Calculated properties

According to HSE (32% exact exchange), C in strained Al45In3N48 (ε = +2%) has a formation energy ΔE_f from strain-free parent binaries of 48 meV per cation.
According to HSE (32% exact exchange), the Sn center in Al28Ga19In1N48 has a formation energy ΔE_f from strain-free parent binaries of 22 meV per cation.
According to HSE (32% exact exchange), Ge in Al32Ga16N48 at −1% strain has a formation energy ΔE_f from strain-free parent binaries of 25 meV per cation.
According to HSE (32% exact exchange), the C center in Al26Ga22N48 has a formation energy ΔE_f from strain-free parent binaries of 11 meV per cation.
At the HSE (32% exact exchange) level, the O center in Al12Ga36N48 shows a formation energy ΔE_f from strain-free parent binaries of 6 meV per cation.
According to HSE (32% exact exchange), S in strained Al40Ga6B2N48 (ε = −1.5%) has a formation energy ΔE_f from strain-free parent binaries of 103 meV per cation.